DFT results

LDA run on ScZrN in P3m1, P replacing N, sublattice concentration 1/9 (remark: doubtful: it includes the strain energy of another functional's geometry) finished: energy of substitution = 2.45 eV
r²SCAN+rVV10 run on Na₃MgHP₂O₈ in P1̄, Ge replacing P, sublattice concentration 1/6 finished: energy of substitution = 5.67 eV
HSE06 run on BaMnCO₃F₂ in P6₃/m, Sr replacing Ba, sublattice concentration 1/6 (remark: doubtful: it includes the strain energy of another functional's geometry) finished: energy of substitution = 0.52 eV
BLYP run on RbBi₂ in Fd3̄m, Pb replacing Bi, sublattice concentration 1/16 (remark: doubtful: it includes the strain energy of another functional's geometry) finished: energy of substitution = 0.21 eV
SevenNet-0 (machine-learned potential) run on perovskite ZnGeO₃ in Pnma, B replacing Zn, sublattice concentration 1/8 finished: energy of substitution = -0.43 eV
SevenNet-l3i5 (machine-learned potential) run on Al₄Hf₂NbC₆ in R3̄m, vanadium replacing Hf, sublattice concentration 1/8 finished: energy of substitution = 2.12 eV
r²SCAN+rVV10 run on TaS₂ in R3̄m, Ru replacing Ta, sublattice concentration 1/8 finished: energy of substitution = 1.33 eV
PBEsol run on Mg₂Co₂Ge in C2/m, Zn replacing Ge, sublattice concentration 1/6 finished: energy of substitution = 0.67 eV
PET-OMat-S (machine-learned potential) run on In2GaP2As in P-3m1, Se substituting for As, 1 in 4 finished: energy of substitution = -0.93 eV
rev-vdW-DF2 run on LiSrBi in P4/nmm, Cd replacing Li, sublattice concentration 1/8 (remark: doubtful: it includes the strain energy of another functional's geometry) finished: energy of substitution = 1.16 eV
r²SCAN run on Ge6Si5C in Pmm2, In substituting for Si (site 2 of 5), 1 in 20 finished: energy of substitution = -0.05 eV
vdW-DF2 run on LiNbO3-type LiUO₃, Hg replacing Li, sublattice concentration 1/8 (remark: doubtful: it includes the strain energy of another functional's geometry) finished: energy of substitution = 5.74 eV